Computed values

formula	space group	functional	remark	formation enthalpy [eV atom⁻¹]
ZnRhF₆	No. 148	AM05	doubtful: it includes the strain energy of another functional's geometry	-1.76